Relaxed structures from a DFT study of interstitial H at the Sb core of the 90° Shockley partial in GaSb (F-43m)

They can include metastable forms and reference structures, such as a clean host or a free molecule. Learned potentials proposed many of the starting structures, and made any amorphous part.

The defect in the dipole's cell (Ga288HSb288, charge -3), relaxed in r2SCAN:
577
Lattice="21.2393 -21.3152 0.0118 23.7565 21.3152 -0.032 0 0 17.3492" pbc="T T T"
Sb 22.118 -18.207 0.013
Ga 24.59 -17.305 0.015
Sb 24.487 -14.648 0.012
Ga 19.473 -13.756 0.012
Ga 26.952 -13.709 0.008
Sb 11.874 -11.118 0.013
Sb 19.44 -11.093 0.012
Sb 26.92 -11.069 0.007
Ga 21.949 -10.207 0.012
Sb 29.429 -7.552 0.007
Sb 21.983 -7.549 0.018
Ga 16.978 -6.653 0.007
Ga 24.491 -6.651 0.016
Ga 31.921 -6.689 0.023
Ga 9.302 -6.626 0.015
Sb 31.949 -4.052 0.018
Sb 9.212 -3.959 0.02
Sb 17.101 -3.991 0.005
Sb 24.607 -3.997 0.026
Ga 4.153 -3.104 0.016
Ga 19.654 -3.115 0.016
Ga 27.116 -3.091 0.016
Sb 20.01 -0.468 0.02
Sb 27.436 -0.448 0.017
Ga 22.531 0.447 0.022
Ga 1.267 0.453 0.045
Sb 30.419 3.041 -0.002
Sb 22.853 3.097 0.015
Sb 15.512 3.234 0.007
Ga 33.028 3.868 -0.007
Ga 25.384 3.994 0.018
Ga 40.83 4.005 -0.023
Ga 17.993 4.05 0.01
Sb 33.08 6.574 -0.013
Sb 18.066 6.682 0.005
Sb 25.501 6.657 0.008
Ga 28.025 7.538 0.012
Ga 35.611 7.493 -0.024
Ga 20.55 7.565 0.002
Sb 13.119 10.205 -0.015
Sb 20.574 10.211 -0.003
Sb 28.061 10.205 0
Ga 15.618 11.032 -0.003
Ga 23.063 11.106 -0.008
Ga 30.58 11.089 0.001
Sb 15.6 13.657 0.003
Sb 23.027 13.76 -0.017
Sb 30.555 13.761 -0.011
Ga 25.518 14.654 -0.015
Sb 25.416 17.311 -0.023
Ga 34.457 -3.302 0.084
Sb 3.8 -0.445 0.107
Ga 8.602 0.433 0.082
Sb 34.931 -0.709 0.425
Ga 14.938 0.676 0.353
Ga 12.653 0.667 1.35
Sb 37.604 -0.64 1.845
Sb 13.225 -3.865 2.007
Sb 11.871 3.159 2.03
Ga 13.17 -6.556 2.096
Ga 38.005 -3.248 2.125
Ga 42.546 0.468 2.143
Ga 36.916 3.823 2.137
Ga 7.027 4.062 2.127
Ga 14.283 4.152 2.139
Sb 36.871 6.543 2.141
Ga 9.414 7.605 2.103
Sb 21.661 17.284 2.139
Ga 24.127 18.192 2.144
Sb 18.379 -18.199 2.171
Ga 20.866 -17.297 2.181
Sb 20.747 -14.643 2.178
Sb 28.188 -14.614 2.159
Ga 15.641 -13.814 2.173
Ga 23.239 -13.753 2.178
Sb 15.643 -11.121 2.17
Sb 23.201 -11.097 2.178
Sb 30.624 -11.084 2.152
Ga 33.121 -10.256 2.169
Ga 10.618 -10.177 2.185
Ga 18.166 -10.217 2.183
Ga 25.691 -10.191 2.18
Sb 33.108 -7.633 2.183
Sb 10.633 -7.475 2.177
Sb 18.207 -7.542 2.194
Sb 25.721 -7.541 2.183
Ga 35.61 -6.858 2.206
Ga 20.737 -6.663 2.189
Ga 28.217 -6.646 2.175
Sb 35.591 -4.252 2.244
Sb 5.46 -3.969 2.194
Sb 20.861 -4 2.202
Sb 28.315 -3.995 2.184
Ga 15.853 -3.05 2.152
Ga 23.391 -3.097 2.195
Ga 30.822 -3.116 2.198
Ga 7.966 -3.021 2.233
Sb 30.996 -0.453 2.188
Sb 23.705 -0.446 2.214
Ga 18.896 0.437 2.216
Ga 26.257 0.451 2.203
Sb 34.255 2.997 2.205
Sb 4.593 3.103 2.173
Sb 19.146 3.092 2.18
Sb 26.626 3.1 2.186
Ga 21.643 3.995 2.185
Ga 29.204 3.953 2.189
Sb 29.288 6.632 2.177
Sb 21.762 6.653 2.172
Sb 14.348 6.763 2.17
Ga 31.836 7.485 2.178
Ga 16.848 7.558 2.173
Ga 24.264 7.555 2.174
Sb 16.857 10.188 2.172
Sb 24.305 10.216 2.165
Sb 31.865 10.186 2.164
Ga 19.331 11.09 2.165
Ga 26.81 11.113 2.165
Sb 19.292 13.735 2.156
Sb 26.789 13.777 2.158
Ga 21.767 14.634 2.152
Ga 29.297 14.68 2.162
Sb 23.805 20.853 2.159
Sb 16.403 -0.434 2.252
Ga 33.479 0.429 2.291
Ga 5.097 0.461 2.26
Sb 7.686 -0.355 2.423
H 36.025 -0.708 3.777
Sb 12.666 -0.381 3.879
Ga 12.078 -2.977 4.231
Sb 41.275 -0.466 4.248
Ga 38.7 0.405 4.155
Ga 10.668 4.117 4.229
Sb 16.958 -14.667 4.338
Sb 24.48 -14.651 4.348
Ga 19.468 -13.77 4.344
Ga 26.957 -13.753 4.343
Sb 11.876 -11.124 4.347
Sb 19.441 -11.107 4.345
Sb 26.911 -11.106 4.345
Ga 14.385 -10.172 4.328
Ga 21.95 -10.217 4.347
Ga 29.392 -10.222 4.329
Sb 21.99 -7.558 4.35
Sb 29.391 -7.59 4.345
Sb 14.406 -7.476 4.305
Ga 31.88 -6.759 4.349
Sb 39.207 -4.054 4.335
Ga 1.252 0.457 4.341
Sb 15.43 3.101 4.285
Sb 38.303 3.056 4.296
Sb 8.203 3.231 4.33
Ga 17.922 3.972 4.341
Ga 40.816 3.984 4.299
Sb 18.038 6.624 4.336
Sb 10.653 6.744 4.255
Sb 25.511 6.667 4.34
Ga 20.525 7.53 4.34
Ga 35.618 7.485 4.322
Ga 13.127 7.61 4.339
Ga 28.037 7.558 4.336
Sb 13.119 10.23 4.341
Sb 20.56 10.184 4.33
Sb 28.086 10.232 4.329
Ga 15.625 11.031 4.35
Ga 23.048 11.089 4.333
Ga 30.611 11.136 4.324
Sb 23.014 13.746 4.324
Sb 30.621 13.827 4.321
Ga 18.051 14.614 4.327
Ga 25.502 14.641 4.323
Sb 25.391 17.297 4.316
Ga 20.41 18.196 4.299
Sb 22.123 -18.204 4.351
Ga 24.597 -17.301 4.354
Ga 24.494 -6.651 4.351
Ga 16.951 -6.616 4.36
Ga 9.388 -6.506 4.355
Sb 31.856 -4.138 4.388
Sb 24.617 -3.998 4.354
Sb 17.038 -3.942 4.374
Sb 9.415 -3.794 4.36
Ga 34.334 -3.39 4.396
Ga 4.118 -3.117 4.35
Ga 19.613 -3.094 4.366
Ga 27.126 -3.093 4.361
Sb 3.764 -0.456 4.358
Sb 27.451 -0.451 4.379
Sb 19.959 -0.446 4.447
Ga 15.151 0.428 4.402
Ga 22.5 0.449 4.398
Sb 30.422 3.036 4.383
Sb 22.859 3.099 4.353
Ga 33.029 3.866 4.405
Ga 25.391 4.001 4.351
Sb 33.084 6.571 4.372
Sb 15.608 13.651 4.365
Sb 34.429 -0.752 4.46
Ga 30.009 0.37 4.507
Ga 8.799 0.667 4.696
Ga 11.077 0.657 5.702
Sb 37.713 -0.468 6.428
Sb 11.816 3.148 6.377
Ga 9.426 7.588 6.445
Sb 18.346 -18.214 6.51
Ga 20.842 -17.315 6.516
Sb 20.733 -14.655 6.518
Sb 28.186 -14.605 6.526
Ga 15.682 -13.769 6.507
Ga 23.229 -13.765 6.519
Sb 15.664 -11.092 6.493
Sb 23.191 -11.107 6.519
Sb 30.631 -11.092 6.492
Ga 10.62 -10.182 6.516
Ga 18.184 -10.209 6.512
Ga 25.681 -10.2 6.511
Ga 33.117 -10.229 6.518
Sb 25.71 -7.55 6.521
Sb 33.106 -7.606 6.527
Sb 10.632 -7.482 6.52
Sb 18.225 -7.544 6.51
Ga 35.604 -6.803 6.538
Ga 20.75 -6.663 6.517
Ga 28.205 -6.66 6.518
Ga 13.166 -6.562 6.495
Sb 5.433 -4.006 6.506
Sb 20.876 -4.006 6.517
Sb 28.293 -4.017 6.534
Sb 13.213 -3.869 6.487
Ga 7.926 -3.052 6.507
Ga 23.406 -3.103 6.524
Ga 30.756 -3.059 6.543
Ga 37.957 -3.13 6.484
Sb 23.735 -0.455 6.538
Ga 42.481 0.444 6.452
Ga 26.249 0.458 6.534
Sb 4.593 3.117 6.513
Sb 19.119 3.083 6.519
Sb 26.616 3.108 6.523
Ga 36.998 3.933 6.502
Ga 14.301 4.012 6.47
Ga 21.632 3.98 6.516
Ga 29.177 3.992 6.525
Ga 7.037 4.075 6.525
Sb 21.755 6.643 6.51
Sb 36.932 6.617 6.488
Sb 14.326 6.661 6.49
Sb 29.275 6.66 6.512
Ga 16.821 7.51 6.503
Ga 24.261 7.541 6.509
Ga 31.814 7.531 6.513
Sb 16.852 10.145 6.508
Sb 24.301 10.202 6.5
Sb 31.856 10.215 6.499
Ga 19.325 11.069 6.497
Ga 26.807 11.093 6.499
Sb 19.295 13.717 6.486
Sb 26.777 13.755 6.49
Ga 21.762 14.644 6.488
Ga 29.282 14.649 6.485
Sb 21.657 17.301 6.478
Ga 24.127 18.206 6.484
Sb 23.804 20.868 6.478
Sb 35.574 -4.184 6.562
Ga 15.806 -3.01 6.567
Sb 31.415 -0.519 6.557
Sb 7.345 -0.434 6.614
Ga 18.663 0.443 6.609
Ga 4.868 0.455 6.558
Sb 34.468 3.009 6.556
Ga 35.164 0.411 6.707
Sb 16.059 -0.349 6.755
Sb 11.074 -0.411 8.208
Sb 14.441 -7.527 8.642
Sb 39.199 -4.074 8.635
Ga 11.71 -3.007 8.556
Ga 30 0.378 8.588
Ga 10.682 4.096 8.565
Sb 10.644 6.723 8.614
Ga 18.051 14.6 8.647
Sb 25.415 17.312 8.649
Ga 20.401 18.186 8.649
Sb 22.113 -18.21 8.687
Ga 24.586 -17.309 8.688
Sb 16.96 -14.656 8.682
Sb 24.483 -14.652 8.687
Ga 19.467 -13.761 8.689
Ga 26.948 -13.714 8.682
Sb 11.874 -11.118 8.688
Sb 19.438 -11.096 8.688
Sb 26.914 -11.075 8.682
Ga 14.396 -10.208 8.667
Ga 21.947 -10.209 8.688
Ga 29.403 -10.201 8.661
Sb 21.982 -7.551 8.694
Sb 29.417 -7.563 8.682
Ga 16.979 -6.653 8.682
Ga 24.489 -6.653 8.694
Ga 31.907 -6.705 8.7
Ga 9.303 -6.626 8.689
Sb 31.925 -4.074 8.689
Sb 9.213 -3.96 8.694
Sb 17.102 -3.991 8.68
Sb 24.604 -3.997 8.704
Ga 4.152 -3.104 8.688
Ga 19.656 -3.114 8.693
Ga 27.113 -3.093 8.699
Sb 20.013 -0.468 8.697
Sb 41.358 -0.47 8.657
Sb 27.443 -0.45 8.695
Ga 1.253 0.449 8.708
Ga 22.536 0.445 8.7
Ga 38.832 0.38 8.652
Sb 30.422 3.041 8.671
Sb 38.324 3.031 8.664
Sb 8.265 3.112 8.663
Sb 22.854 3.096 8.69
Sb 15.511 3.235 8.682
Ga 33.028 3.874 8.682
Ga 25.385 3.993 8.694
Ga 40.814 3.994 8.659
Ga 17.993 4.05 8.685
Sb 33.08 6.577 8.661
Sb 18.065 6.681 8.68
Sb 25.501 6.655 8.683
Ga 28.026 7.537 8.687
Ga 35.614 7.492 8.657
Ga 13.126 7.575 8.654
Ga 20.549 7.565 8.676
Sb 13.117 10.203 8.663
Sb 20.573 10.212 8.67
Sb 28.062 10.204 8.674
Ga 15.62 11.019 8.67
Ga 23.062 11.108 8.666
Ga 30.58 11.089 8.675
Sb 15.603 13.641 8.678
Sb 23.025 13.762 8.657
Sb 30.556 13.761 8.663
Ga 25.516 14.655 8.658
Ga 34.422 -3.306 8.761
Sb 3.791 -0.446 8.774
Ga 8.604 0.433 8.755
Ga 14.938 0.677 9.028
Sb 34.842 -0.713 9.061
Ga 12.653 0.667 10.025
Sb 13.225 -3.866 10.682
Sb 37.475 -0.639 10.697
Sb 11.871 3.159 10.705
Sb 18.375 -18.205 10.848
Sb 28.186 -14.615 10.834
Sb 15.644 -11.121 10.845
Sb 30.621 -11.087 10.828
Ga 33.115 -10.259 10.847
Ga 13.17 -6.556 10.771
Ga 37.975 -3.238 10.817
Ga 15.853 -3.05 10.826
Ga 42.547 0.46 10.814
Sb 4.593 3.102 10.846
Ga 36.91 3.821 10.824
Ga 7.026 4.061 10.801
Ga 14.282 4.152 10.815
Sb 36.871 6.541 10.822
Sb 21.762 6.652 10.846
Sb 14.348 6.763 10.846
Ga 9.412 7.603 10.779
Ga 16.848 7.557 10.849
Ga 24.264 7.555 10.848
Sb 16.857 10.186 10.85
Sb 24.305 10.216 10.838
Sb 31.865 10.187 10.839
Ga 19.33 11.093 10.837
Ga 26.81 11.113 10.839
Sb 19.29 13.738 10.826
Sb 26.789 13.776 10.831
Ga 21.765 14.635 10.825
Ga 29.297 14.679 10.835
Sb 21.659 17.285 10.812
Ga 24.125 18.192 10.815
Sb 23.805 20.852 10.826
Ga 20.861 -17.299 10.856
Sb 20.746 -14.645 10.853
Ga 15.639 -13.815 10.851
Ga 23.238 -13.753 10.853
Sb 23.201 -11.098 10.853
Ga 10.619 -10.178 10.861
Ga 18.167 -10.217 10.859
Ga 25.691 -10.191 10.856
Sb 33.102 -7.638 10.86
Sb 10.633 -7.476 10.852
Sb 18.208 -7.542 10.869
Sb 25.723 -7.541 10.86
Ga 35.604 -6.874 10.87
Ga 20.738 -6.662 10.866
Ga 28.218 -6.646 10.853
Sb 35.579 -4.277 10.904
Sb 5.46 -3.97 10.866
Sb 20.864 -3.999 10.879
Sb 28.32 -3.996 10.864
Ga 23.394 -3.096 10.875
Ga 30.828 -3.12 10.877
Ga 7.966 -3.021 10.906
Sb 31.021 -0.464 10.883
Sb 16.403 -0.434 10.926
Sb 23.714 -0.446 10.892
Ga 18.896 0.437 10.89
Ga 26.27 0.449 10.886
Ga 5.095 0.46 10.927
Sb 34.255 2.988 10.876
Sb 19.146 3.092 10.855
Sb 26.628 3.099 10.862
Ga 21.643 3.995 10.859
Ga 29.207 3.951 10.865
Sb 29.289 6.631 10.851
Ga 31.837 7.486 10.854
Ga 33.501 0.411 11.005
Sb 7.685 -0.355 11.093
Sb 12.665 -0.381 12.554
Ga 38.759 0.381 12.837
Ga 12.077 -2.978 12.905
Sb 34.906 -0.702 12.904
Sb 41.327 -0.461 12.947
Ga 10.668 4.117 12.903
Sb 10.654 6.745 12.93
Sb 22.126 -18.202 13.022
Ga 24.6 -17.298 13.027
Sb 16.961 -14.668 13.013
Sb 24.484 -14.646 13.022
Ga 19.469 -13.769 13.019
Ga 26.961 -13.745 13.017
Sb 11.876 -11.123 13.023
Sb 19.443 -11.106 13.02
Sb 26.92 -11.096 13.02
Ga 14.385 -10.172 13.003
Ga 21.952 -10.214 13.022
Ga 29.402 -10.203 13.004
Sb 21.994 -7.556 13.026
Sb 29.415 -7.566 13.02
Sb 14.405 -7.475 12.98
Ga 31.905 -6.711 13.025
Ga 16.951 -6.615 13.035
Ga 24.499 -6.647 13.028
Ga 9.387 -6.506 13.029
Sb 39.213 -4.056 13.004
Sb 24.627 -3.994 13.033
Sb 17.038 -3.942 13.049
Sb 9.413 -3.794 13.034
Ga 34.398 -3.266 13.041
Ga 4.118 -3.118 13.022
Ga 19.612 -3.094 13.041
Ga 27.138 -3.089 13.042
Sb 3.771 -0.456 13.027
Ga 1.263 0.459 13.004
Sb 38.305 3.035 12.976
Sb 15.43 3.101 12.959
Sb 22.86 3.1 13.027
Sb 8.202 3.232 13.004
Ga 17.922 3.973 13.016
Ga 25.392 4.002 13.026
Ga 40.807 3.981 12.974
Sb 18.038 6.625 13.013
Sb 33.085 6.57 13.046
Sb 25.511 6.668 13.014
Ga 20.525 7.529 13.013
Ga 35.618 7.487 12.999
Ga 13.127 7.611 13.014
Ga 28.038 7.558 13.01
Sb 13.12 10.232 13.016
Sb 20.56 10.183 13.001
Sb 28.085 10.232 13.003
Ga 15.625 11.038 13.025
Ga 23.048 11.088 13.006
Ga 30.611 11.136 12.999
Sb 15.608 13.658 13.037
Sb 23.015 13.744 12.995
Sb 30.62 13.827 12.995
Ga 18.054 14.616 13
Ga 25.503 14.64 12.996
Sb 25.392 17.295 12.987
Ga 20.416 18.201 12.974
Sb 31.921 -4.082 13.061
Sb 19.959 -0.446 13.121
Sb 27.473 -0.447 13.064
Ga 15.149 0.427 13.077
Ga 22.5 0.449 13.071
Sb 30.429 3.04 13.058
Ga 33.037 3.865 13.077
Ga 30.04 0.374 13.192
Ga 8.796 0.666 13.369
Ga 11.075 0.657 14.376
Sb 37.709 -0.477 15.079
Ga 42.552 0.452 15.118
Sb 11.815 3.148 15.051
Ga 14.301 4.012 15.145
Ga 9.427 7.593 15.119
Sb 21.665 17.294 15.147
Sb 18.357 -18.212 15.18
Ga 20.849 -17.31 15.19
Sb 20.74 -14.65 15.192
Sb 28.188 -14.603 15.2
Ga 15.679 -13.771 15.178
Ga 23.234 -13.759 15.193
Sb 15.663 -11.093 15.167
Sb 23.197 -11.101 15.193
Sb 30.635 -11.086 15.166
Ga 10.619 -10.181 15.191
Ga 18.184 -10.209 15.185
Ga 25.688 -10.192 15.185
Ga 33.12 -10.22 15.191
Sb 33.113 -7.595 15.199
Sb 10.631 -7.481 15.195
Sb 18.224 -7.544 15.184
Sb 25.722 -7.541 15.196
Ga 35.607 -6.779 15.207
Ga 20.75 -6.663 15.191
Ga 13.165 -6.561 15.17
Ga 28.22 -6.646 15.191
Sb 35.586 -4.159 15.214
Sb 5.433 -4.006 15.181
Sb 20.876 -4.006 15.191
Sb 28.325 -4.001 15.21
Sb 13.212 -3.868 15.162
Ga 7.925 -3.051 15.182
Ga 23.405 -3.102 15.198
Ga 37.982 -3.129 15.158
Ga 15.804 -3.01 15.241
Ga 30.795 -3.03 15.212
Sb 23.733 -0.454 15.211
Sb 31.474 -0.491 15.241
Ga 4.867 0.456 15.233
Ga 26.246 0.459 15.205
Sb 34.463 2.987 15.224
Sb 4.593 3.118 15.187
Sb 19.12 3.083 15.193
Sb 26.617 3.109 15.198
Ga 36.992 3.923 15.164
Ga 21.632 3.982 15.19
Ga 29.179 3.993 15.198
Ga 7.038 4.077 15.199
Sb 21.755 6.644 15.184
Sb 36.929 6.61 15.163
Sb 14.326 6.661 15.164
Sb 29.274 6.661 15.186
Ga 16.82 7.515 15.179
Ga 24.261 7.541 15.183
Ga 31.815 7.529 15.186
Sb 16.85 10.15 15.184
Sb 24.301 10.202 15.174
Sb 31.856 10.214 15.175
Ga 19.327 11.063 15.169
Ga 26.807 11.093 15.173
Sb 19.3 13.708 15.154
Sb 26.777 13.755 15.164
Ga 21.767 14.639 15.162
Ga 29.282 14.649 15.159
Ga 24.134 18.203 15.158
Sb 23.849 20.869 15.157
Sb 7.344 -0.434 15.289
Ga 18.662 0.443 15.282
Ga 35.072 0.352 15.31
Sb 16.058 -0.349 15.428
Sb 11.073 -0.41 16.883
Ga 11.709 -3.006 17.231
Ga 29.992 0.378 17.233
Ga 38.941 0.425 17.192
Ga 10.682 4.097 17.239
Ga 14.395 -10.208 17.34
Ga 29.41 -10.192 17.335
Sb 14.44 -7.527 17.316
Sb 39.217 -4.097 17.298
Sb 41.424 -0.472 17.31
Sb 38.34 3.045 17.323
Sb 8.265 3.113 17.338
Sb 10.645 6.725 17.287
Ga 13.127 7.577 17.327
Ga 18.061 14.581 17.317
Ga 20.413 18.177 17.318
Sb 16.965 -14.648 17.353
